DFT-r2SCAN predicts that Si at the Σ5 (001) twist grain boundary in fcc Rh (one solute atom per 0.72 nm²) (remark: not checked against measurements) has an E_seg^FS (substitutional site in bulk Rh → most stable site on either fracture surface, negative = bound) of -0.75 eV.